DFT results

We ran r2SCAN on YTa$_{3}$C$_{4}$ [Cmmm] and found that its interband ε2 (0.5 eV) is 61, its interband ε2 (0.75 eV) is 24, its interband ε2 (1 eV) is 13, its interband ε2 (1.25 eV) is 9.1, its interband ε2 (1.5 eV) is 7.3 and its interband ε2 (2 eV) is 6.7. We ran r2SCAN on La$_{4}$Co$_{2}$Cu [Cmcm] and found that its interband ε2 (0.5 eV) is 96, its interband ε2 (0.75 eV) is 58, its interband ε2 (1 eV) is 38, its interband ε2 (1.25 eV) is 34, its interband ε2 (1.5 eV) is 33 and its interband ε2 (2 eV) is 23. When Ta2Nb5Au [I4/mmm] is calculated with r2SCAN, the interband ε2 (0.5 eV) is 102, the interband ε2 (0.75 eV) is 95, the interband ε2 (1 eV) is 72, the interband ε2 (1.25 eV) is 41, the interband ε2 (1.5 eV) is 29 and the interband ε2 (2 eV) is 27. When CrNiRh$_{6}$ [P4/mmm] is calculated with r2SCAN, the interband ε2 (0.5 eV) is 152, the interband ε2 (0.75 eV) is 83, the interband ε2 (1 eV) is 69, the interband ε2 (1.25 eV) is 54, the interband ε2 (1.5 eV) is 47 and the interband ε2 (2 eV) is 31. We ran r2SCAN on ScCu$_{5}$ [P6/mmm] and found that its interband ε2 (3 eV) is 12 and its interband ε2 (5 eV) is 5.5. We ran r2SCAN on BaAu$_{2}$Si [Pm] and found that its interband ε2 (3 eV) is 9.2 and its interband ε2 (5 eV) is 4.8. When MnAl [Pnma] is calculated with r2SCAN, the interband ε2 (3 eV) is 15 and the interband ε2 (5 eV) is 8.0. We ran r2SCAN on W$_{2}$Ga$_{3}$Al$_{4}$ [C2/m] and found that its interband ε2 (0.5 eV) is 22, its interband ε2 (0.75 eV) is 20, its interband ε2 (1 eV) is 20, its interband ε2 (1.25 eV) is 20, its interband ε2 (1.5 eV) is 21 and its interband ε2 (2 eV) is 20. When CaAg$_{2}$GaAl [Imm2] is calculated with r2SCAN, the interband ε2 (3 eV) is 6.8 and the interband ε2 (5 eV) is 5.2. When Y$_{3}$HfIr$_{4}$ [P4/mmm] is calculated with r2SCAN, the interband ε2 (3 eV) is 8.8 and the interband ε2 (5 eV) is 12. When Sr$_{4}$Mg$_{3}$Ir$_{2}$ [C2/m] is calculated with r2SCAN, the interband ε2 (0.5 eV) is 61, the interband ε2 (0.75 eV) is 39, the interband ε2 (1 eV) is 25, the interband ε2 (1.25 eV) is 20, the interband ε2 (1.5 eV) is 18 and the interband ε2 (2 eV) is 9.9. When TbCuAs$_{2}$ [P4/nmm] is calculated with r2SCAN, the interband ε2 (0.5 eV) is 24, the interband ε2 (0.75 eV) is 19, the interband ε2 (1 eV) is 12, the interband ε2 (1.25 eV) is 11, the interband ε2 (1.5 eV) is 11 and the interband ε2 (2 eV) is 12.